F/Mo(100), F adlayer at 10.1 at./nm² (8 at./cell), energetically preferred site of the most weakly held atom, rest of the layer still on the surface | rev-vdW-DF2 | F height above the topmost atoms of the clean surface 1.50 angstrom | shortest d(F–Mo) 2.13 angstrom | distance d_F–F to the nearest neighbouring F of the overlayer 3.15 angstrom | F Bader charge -0.67 e
subsurface interstitial F under the Al-terminated θ-CuAl2(001) surface, 1.4 F atoms/nm², most stable site up to 2.15 Å deep | rev-vdW-DF2 | F height above the topmost atoms of the clean surface -1.71 angstrom | shortest d(F–Al) 1.83 angstrom | F Bader charge -1.05 e
subsurface interstitial F under the Rh(110) surface, 1.6 F atoms/nm², most stable site up to 2.15 Å deep | rev-vdW-DF2 (remark: a host atom moved far off its site) | F height above the topmost atoms of the clean surface -1.84 angstrom | shortest d(F–Rh) 1.98 angstrom | F Bader charge -0.64 e
F occupying an interstitial site under the Ni-terminated (100) surface of delta-Ni₂Si, in the b < a < c setting, the most weakly bound of 5 F adatoms per cell (9.6 nm⁻²), in its most stable site up to 2.15 Å beneath the surface, the others remaining adsorbed | rev-vdW-DF2 (remark: the layer reconstructs the surface, and other reconstructions may be lower; a whole plane shifted sideways, so it may depend on the slab's size) | F height above the topmost atoms of the clean surface -1.97 angstrom | shortest d(F–Si) 1.80 angstrom | distance d_F–F to the nearest neighbouring F of the overlayer 4.42 angstrom | F Bader charge -0.87 e